According to harmonic transition-state theory on RPBE//rev-vdW-DF2, the reaction H2O2* → 2 OH* on Rh(111) precovered with 6.0 Cl per nm² (1.01 nm² cell) (remark: the saddle has no imaginary mode on a rigid slab; the saddle is mainly another motion than the bond's breaking) has a log10 of the site-normalized backward rate constant in s⁻¹ at unit coverages, 300 °C of -5.9. At the harmonic transition-state theory on rev-vdW-DF2 level, the reaction Ru(CH3NC(CH3)NCH2)(Me-amd)(CO)2* → Ru(Me-amd)(CO)2* + CH3NC(CH3)NCH2* on Ru(0001) (Me-amd: N,N'-dimethylacetamidinate) (remark: this method missed its lab check on barriers; a ligand is bound by another atom than usual; the barrier may be far too high, as the path may not begin at the reactant's lowest pose; no saddle, as the path falls straight to the products) shows a log10 of the site-normalized backward rate constant in s⁻¹ at unit coverages, 300 °C of 3.7. According to harmonic transition-state theory on r2SCAN+rVV10//rev-vdW-DF2, the reaction MoHCp2* → MoH(Cp)* + (Cp)* on Mo(111) (remark: the same calculation in rev-vdW-DF2 missed its lab check on barriers) has a log10 of the site-normalized backward rate constant in s⁻¹ at unit coverages, 300 °C of 4.6. At the harmonic transition-state theory on RPBE//rev-vdW-DF2 level, *H2O2 → *OOH + *H on CO*-precovered Ir(111), 7.8 CO* nm⁻² (cell cross-section 1.03 nm^2) (remark: the layer rearranges into a higher form than its reference, and a lower one may exist; an adsorbed state may be short-lived) shows a log10 of the site-normalized backward rate constant in s⁻¹ at unit coverages, 300 °C of 10.6.